Simulation summary

rhombohedral RhNaF₆ in R-3, #148 (-0.8% biaxial strain in the (0001) plane) was studied in SevenNet-0 (machine-learned potential) (remark: doubtful: it relaxed to a cell whose proportions differ from the given one's by over 8%), where its energy relative to the unstrained structure equals 0.055 meV atom⁻¹ and its half-trace of the in-plane stress tensor (compression negative) equals -0.069 GPa.
trigonal Al₂AsSb in P3m1, #156 (-0.5% biaxial strain in the (0001) plane) was studied in PBEsol, where its energy relative to the unstrained structure equals 0.560 meV atom⁻¹ and its half-trace of the in-plane stress tensor (compression negative) equals -0.681 GPa.
Within r2SCAN, trigonal ZnMgS₂ in P3m1, #156 (+3% uniaxial strain along [1-100], other dimensions held) is found to have an energy relative to the unstrained structure of 6.035 meV atom⁻¹ and an applied uniaxial stress (σ > 0 for tension) of 3.001 GPa.
cubic Mn₄ZrHf in F-43m, #216 (+0.5% uniaxial strain along [110]) was studied in HSE06 (remark: doubtful), where its energy relative to the unstrained structure equals 0.256 meV atom⁻¹ and its applied uniaxial stress (σ > 0 for tension) equals 0.874 GPa.
monoclinic strontium metatantalate in C2/m, #12 (+3.6% shear strain between [100] and [010]) was studied in Hartree-Fock, where its energy relative to the unstrained structure equals 3.441 meV atom⁻¹ and its shear stress τ equals 2.034 GPa.
Within MACE-MPA-0 (machine-learned potential), cubic AlCuPdIr in F-43m, #216 (-1% uniaxial strain along [110]) is found to have an energy relative to the unstrained structure of 0.707 meV atom⁻¹ and an applied uniaxial stress (σ > 0 for tension) of -1.621 GPa.
Within Tersoff (force field), zinc blende SiGe (+3% shear strain between [001] and [110]) is found to have an energy relative to the unstrained structure of 4.157 meV atom⁻¹ and a shear stress τ of 2.084 GPa.
scheelite-type CaMoO4 in I41/a (+3% uniaxial strain along [110]) was studied in PBEsol, where its energy relative to the unstrained structure equals 3.252 meV atom⁻¹ and its applied uniaxial stress (σ > 0 for tension) equals 2.651 GPa.